Pb2UO5 (C2/c) was studied in r²SCAN, where its electron occupation of the 5f subshell per uranium atom equals 2.4, its uranium 5f band centre (filled states only, valence band top at zero) equals -2.02 eV, its electron occupation of the 2p subshell per oxygen atom equals 4.7 and its oxygen 2p band centre (filled states only, valence band top at zero) equals -2.33 eV.
Zr2PdPtCu2Al2 (P-4m2) was studied in r²SCAN, where its ω_p equals 3.30 eV, its rms Fermi velocity ⟨v_F²⟩^(1/2) equals 4.22 ×10⁵ m/s, its electrical resistivity times electron MFP equals 20.3 ×10⁻¹⁶ Ω m², its lowest Drude plasma frequency equals 3.24 eV, its ω_p,max equals 3.33 eV and its best-axis ρλ equals 19.7 ×10⁻¹⁶ Ω m².
Cs2NiVS4 (C2/c) was studied in r²SCAN+rVV10, where its electron occupation of the 5p subshell per cesium atom equals 6.0, its cesium 5p band centre (filled states only, valence band top at zero) equals -8.53 eV, its electron occupation of the 3d subshell per nickel atom equals 8.6, its nickel 3d band centre (filled states only, valence band top at zero) equals -2.06 eV, its electron occupation of the 3d subshell per vanadium atom equals 3.8 and its vanadium 3d band centre (filled states only, valence band top at zero) equals -2.91 eV.
MnB2I8 (C2/m) was studied in r²SCAN+U+rVV10, where its total magnetic moment per atom equals 0.00 μ_B/atom.
Within r²SCAN, Ca2Ni6BP (R-3m) is found to have an electric field gradient V_zz at P of -3.90 ×10²¹ V/m² and an asymmetry parameter of the electric field gradient at P of 0.00.
Rb2CeCuCl8 (P-1) was studied in r²SCAN+rVV10 shifted to the HSE06 gap, where its calculated absorption edge offset above E_g equals 0.12 eV, its photon energy at which the direct absorption coefficient reaches 10 μm⁻¹ equals 2.70 eV, its optical absorption coefficient for vertical transitions at a wavelength of 589 nm equals 0.00 per μm and its ideal solar cell efficiency for a 0.5 μm thick absorber with direct absorption only equals 9.8 %.
Within r²SCAN, FeCu2Zn (P4mm) is found to have a smallest copper–copper separation d_min of 2.53 angstrom, a smallest iron–iron separation d_min of 2.56 angstrom and a smallest zinc–zinc separation d_min of 2.56 angstrom.
AgIn(SeO3)2 (Pnma) was studied in r²SCAN, where its m*_DOS (electrons) equals 0.93 m0, its 300 K effective density of conduction-band states N_C equals 2.2e+19 per cm³, its energy difference between the first and second conduction bands equals 0.14 eV, its hole mass equals 5.9 m0, its effective hole mass for density of states calculations equals 11 m0 and its VB effective density of states at 300 K equals 9.5e+20 per cm³.
Within r²SCAN+SOC, Rb2NaPaSe4 (P2/m) is found to have a r2SCAN gap with SOC of 1.20 eV.
Within r²SCAN, Ca4MgZn3 (R-3m) is found to have a heat of formation of -0.18 eV atom⁻¹.
Within r²SCAN+U+rVV10, Rb2WCl6 (C2/m) is found to have an electron effective mass along [010] of 3.1 m0, an effective electron mass at 2° to the c direction of 4.7 m0 and an electron effective mass at 2° from the normal to the bc plane of 49 m0.
C11H14ClN3O3S (P-1) was studied in HSE06, where its calculated smallest direct band-gap energy E_g,dir equals 2.75 eV and its calculated band gap including spin-orbit coupling equals 2.70 eV.
Within r²SCAN, MoPt14Cu (P4/mmm) is found to have a volume of 15.1 Å3/atom.
Within r²SCAN, Sc2IrPd3Ge4 (P-4m2) is found to have an electric field gradient V_zz at Sc of 1.16 ×10²¹ V/m², an asymmetry parameter of the electric field gradient at Sc of 0.06, a magnitude of the Sc quadrupole coupling constant of 6.17 MHz and a highest zero-field quadrupole resonance frequency of the Sc nuclei of 1.32 MHz.
Within r²SCAN+rVV10, Cu2MgSiTe4 (I-42m) is found to have an average Bader volume of Cu of 16.9 Å³, an average Bader volume of Mg of 7.8 Å³, an average Bader volume of Si of 17.1 Å³ and an average Bader volume of Te of 40.1 Å³.
PtRuO4 (P21/c) was studied in r²SCAN, where its stiffness coefficient c44 equals 151 GPa, its stiffness coefficient c55 equals 124 GPa, its stiffness coefficient c66 equals 195 GPa, its stiffness coefficient c15 equals 63.4 GPa, its stiffness coefficient c25 equals -22.0 GPa and its stiffness coefficient c35 equals 74.6 GPa.
Within r²SCAN, Na4OsH6 (R-3c) is found to have a m*_DOS (electrons) of 1.1 m0, a 300 K effective density of conduction-band states N_C of 3.1e+19 per cm³, an energy difference between the first and second conduction bands of 0.00 eV, a hole mass of 9.3 m0, an effective hole mass for density of states calculations of 20 m0 and a VB effective density of states at 300 K of 2.2e+21 per cm³.
Within r²SCAN+rVV10, C4H7KO6 (Cc) is found to have a B_0 of 29 GPa.
K4TlF5 (Immm) was studied in r²SCAN, where its m*_DOS (electrons) equals 3.3 m0, its 300 K effective density of conduction-band states N_C equals 1.5e+20 per cm³, its energy difference between the first and second conduction bands equals 1.53 eV, its hole mass equals 1.1 m0, its effective hole mass for density of states calculations equals 2.5 m0 and its VB effective density of states at 300 K equals 1e+20 per cm³.
Within r²SCAN, Ca4AlGe3 (Pmm2) is found to have a stiffness coefficient c11 of 106 GPa, a stiffness coefficient c12 of 23.1 GPa, a stiffness coefficient c13 of 25.9 GPa, a stiffness coefficient c22 of 92.1 GPa, a stiffness coefficient c23 of 23.4 GPa and a stiffness coefficient c33 of 94.1 GPa.
Within r²SCAN, LiCaSb (Pnma) is found to have a heat of formation of -1.11 eV atom⁻¹.
Rb2Y2PaSe6 (C2/m) was studied in r²SCAN+rVV10, where its electric field gradient V_zz at Rb equals -4.44 ×10²¹ V/m², its asymmetry parameter of the electric field gradient at Rb equals 0.05, its magnitude of the Rb quadrupole coupling constant equals 14.3 MHz, its highest zero-field quadrupole resonance frequency of the Rb nuclei equals 7.16 MHz, its electric field gradient V_zz at Y equals 1.44 ×10²¹ V/m² and its asymmetry parameter of the electric field gradient at Y equals 0.21.
Within r²SCAN, La2MgAu4Si3 (P-4m2) is found to have a magnitude of the Mg quadrupole coupling constant of 3.52 MHz and a highest zero-field quadrupole resonance frequency of the Mg nuclei of 1.06 MHz.
Within r²SCAN, ScIrPdSn (F-43m) is found to have a real part of the dielectric function at 633 nm of 5.9 and an imaginary part of the dielectric constant at a wavelength of 633 nm of 11.